First-principles data

At the r2SCAN+rVV10 level, MoSSe [P-3m1, no. 164] shows a calculated smallest direct gap of 1.699 eV.
According to PBE, the (100) surface of PbCaO2 [Pmma, no. 51] (4.9 Å film) has a γ_surf of 0.26 J m⁻².
According to PBE, ZrTiSi2 [Pmn21, no. 31] (remark: without LO-TO splitting) has a highest-frequency Γ mode without LO–TO splitting of 417 cm^-1.
At the PBE level, a neutral Si vacancy in Ti2SiGe [Pmmm] (32-atom cell) shows a mean outward relaxation of the nearest neighbours around the defect of -0.021 Å and a maximum host-atom displacement of 0.132 Å.
At the LDA level, rhombohedral Bi shows a density of states N(E) averaged over approximately E_F ± 0.4 eV of 0.236 states/eV per atom.
At the PBE level, the (010) surface of TiSnO4 [Cmmm, no. 65] (6.7 Å film) (remark: doubtful: it includes the strain energy of another functional's geometry) shows a γ_surf of 0.50 J m⁻².
At the PBE+D3(BJ) level, a two-dimensional (2D) nanosheet of Janus PtSSe (2 layers) shows a cleaving energy of 0.71 J m⁻².
According to PBE, O substituting for N in Ti4C3N [Pm-3m] (1 in 4) has a density of states N(E) averaged over approximately E_F ± 0.4 eV of 0.262 states/eV per atom.
At the PBEsol level, the (010) surface of Ga3AlSb4 [Cm, no. 8] (8.7 Å film) shows an electron affinity (EA) of 4.06 eV.
At the LDA level, the (10-10) surface of Mn3Pt [P63/mmc, no. 194] (8.9 Å film) (remark: doubtful) shows a γ_surf of 3.09 J m⁻².
According to PBE, Pt_Cu in SrCaCu2Sb2 [P-3m1, no. 164] (1 in 8) has a density of states N(E) averaged over approximately E_F ± 0.4 eV of 0.126 states/eV per atom.
At the MACE-MPA-0+D3(BJ) (machine-learned potential) level, Bi2Sb6SeS5Te6 [Pm] shows a Voigt–Reuss–Hill shear modulus of 16.93 GPa, a modulus of elasticity (Hill average) of 43.86 GPa, a maximum phonon frequency at Γ (simulation cell) of 250.4 cm^-1, a mixing energy relative to BiSb3Se3Te3 and BiSb3S3Te3 in the R3m structure of -0.821 meV/atom and a ν_H of 0.295.
At the r2SCAN+rVV10 level, neutral V_As (next to 3 Co, 1 Ni and 6 Si) in CoNiSi2As2 [R3m, no. 160] (24-atom cell, from the pure elements) (remark: doubtful: it includes the strain energy of another functional's geometry) shows a formation energy of 1.33 eV.
At the PBEsol level, the (100) surface of PbFBr [P4/nmm, no. 129] (6.2 Å film) shows an electron affinity (EA) of 3.36 eV.
At the revTPSS level, a two-dimensional (2D) nanosheet of In3GaSe3Te shows a calculated bandgap energy of 1.71 eV.
At the LDA level, Br_Se in HfSSe [P3m1, no. 156] (1 in 9) (remark: doubtful: it includes the strain energy of another functional's geometry) shows a substitutional energy of -0.70 eV.